[LAK with a full core hole on r²SCAN geometries] amorphous InGaZnO₄ generated with a cooling rate of 270 K/ps, O atom (neighbours Zn at 1.88 Å (which has 4 O), Zn at 1.92 Å (4 O), Zn at 1.98 Å (4 O), Zn at 2.14 Å (5 O); 3.51 Å from the defect) at an O vacancy (charge 0; the missing O was bonded to 1 In, 1 Ga and 2 Zn; nearest metals Zn at 1.7 Å, Zn at 1.7 Å, Ga at 1.7 Å, In at 2.4 Å and In at 3.4 Å), 1 eV broadening, energy scale calibrated to ZnO's measured peak (remark: such values missed their lab check; a learned potential made the glass; includes a lasting rearrangement of the glass): onset of the O K-edge absorption (where the cross-section reaches 0.25 Mb) = 531.87 eV, centroid of the O K-edge absorption (over 528 to 548 eV) = 538.59 eV, peak energy of the O K-edge absorption (1st of 3 peaks) = 534.2 eV, peak energy of the O K-edge absorption (2nd of 3 peaks) = 537.6 eV, peak energy of the O K-edge absorption (3rd of 3 peaks) = 540.8 eV